DFT results

When (111) cleavage with Ag replacing Cu atoms at the fracture plane in Cu (Fm-3m, no. 225) (1 Ag per 3 primitive in-plane unit cells (planar density 6.03 × 10¹⁴ cm⁻²), electrically neutral cell, fracture plane between layers initially 2.06 Å apart) is calculated with PBEsol on rescaled r2SCAN geometries (remark: not checked against measurements), the change in the work of rigid separation from the pure host value, per silver atom is -0.40 eV, the critical stress σc for rigid cleavage, estimated at the r²SCAN peak-stress opening is 21.0 GPa and the relative shift of the maximum traction from the pure-crystal value, estimated at the opening of maximum traction in r2SCAN is -11.2 %.